First-principles data

At the r2SCAN meta-GGA level, Hf₂Ti₂C₃ (space group C2/m) shows a density ρ of 8.91 g cm⁻³, an E_hull (compound itself excluded from the hull) of 13 meV/atom, an energy of cohesion of 7.38 eV per atom and an electronic density of states at the Fermi level N(E_F) of 0.34 per eV per atom.
According to r2SCAN meta-GGA, the (111) surface of Fe2SiO4 (space group Fddd) has an ionization energy of 3.86 eV.